{"formula": "hexagonal Na3P", "sg": "No. 194", "xc": "PBEsol", "elastic Debye temperature [K]": 339.1}
{"formula": "Pb2GeSi7", "sg": "No. 44", "xc": "PBEsol", "elastic Debye temperature [K]": 324.8}